Calculated properties

| formula | case | method | remark | electronic reaction energy [eV] | reaction free energy with each gas at 1 bar (200 °C) [eV] | reaction free energy with each gas at 1 bar (300 °C) [eV] | reaction free energy with each gas at 1 bar (400 °C) [eV] |
|---|---|---|---|---|---|---|---|
| reaction of Rh(CH2CHCH2)3(g) with 27/8 (CH3)3CNH2(g) to give Rh(s), 21/4 CH3CH2CH3(g) and 27/8 CH2CNH(g) | - | RPBE//rev-vdW-DF2 | this method missed its lab check, putting depositions too far uphill | 0.63 | -3.45 | -4.21 | -4.96 |
| the reaction Ru(EtCp)2(g) + 1/3 CH3CH(CH3)OH(g) → Ru(s) + 1/3 CH3C(CH3)O(g) + 14/3 CH3CCH(g) | - | RPBE//rev-vdW-DF2 | this method missed its lab check, putting depositions too far uphill | 7.39 | 3.50 | 2.78 | 2.07 |
| reaction Mo(acac)3(g) + 9/2 O2(g) → Mo(s) + 15 CO(g) + 21/2 H2(g) | acac: acetylacetonate | rev-vdW-DF2 | this method missed its lab check, putting depositions too far uphill | 3.90 | -12.69 | -15.55 | -18.42 |